First-principles data

Within r2SCAN meta-GGA, NaPrTe2 (space group Fd-3m) is found to have a r2SCAN high-frequency relative permittivity of 6.92.

Within r2SCAN meta-GGA, NaCuS2 (space group Pnnm) is found to have a r2SCAN high-frequency relative permittivity of 9.24.

Within r2SCAN meta-GGA, Ba2LaBiO6 (space group C2/m) is found to have a r2SCAN high-frequency relative permittivity of 4.45.

SrSiF6 (strontium hexafluorosilicate) (space group R-3m) was studied in r2SCAN meta-GGA, where its r2SCAN high-frequency relative permittivity equals 2.12.

chalcopyrite zinc germanium phosphide (space group I-42d) was studied in r2SCAN meta-GGA, where its r2SCAN high-frequency relative permittivity equals 10.57. In the lab, it shows an electronic permittivity of 10.07 (chalcopyrite).

Within r2SCAN meta-GGA, Zn2GeS4 (space group I-4) is found to have a r2SCAN high-frequency relative permittivity of 5.71.

Within r2SCAN meta-GGA, AcGaO3 (space group Pm-3m) is found to have a r2SCAN high-frequency relative permittivity of 4.49.

Within r2SCAN meta-GGA, RbPt2S3 (space group R-3m) is found to have a r2SCAN high-frequency relative permittivity of 7.15.